Si2CN4 (Aea2, #41), C-site Gd by r2SCAN => number of unpaired spins in the +3 charge state (4f electrons not counted) 0.0, number of unpaired spins in the +2 charge state (4f electrons not counted) 1, number of unpaired spins in the +1 charge state (4f electrons not counted) 0.0, number of unpaired spins in the 0 charge state (4f electrons not counted) 1, number of unpaired spins in the -1 charge state (4f electrons not counted) 0.0
GaAl7N8 (Cm, #8), Al-site Er, ordered alloy, Wyckoff position 2a, coordinated by 4 N at an average distance of 1.90 Å by r2SCAN => number of unpaired spins in the +1 charge state (4f electrons not counted) 1, number of unpaired spins in the 0 charge state (4f electrons not counted) 0.0